DFT results

LiTaO<sub>3</sub> (lithium tantalate) in R3c, no. 161, LiNbO<sub>3</sub>-type, equibiaxial tensile strain in the (11-20) plane, relaxed along the plane normal by r²SCAN (remark: past the first instability in r2SCAN) => through-thickness strain at 16.5% equibiaxial strain -8.4 %, through-thickness strain at 17% equibiaxial strain -8.7 %, through-thickness strain at 18% equibiaxial strain -9.4 %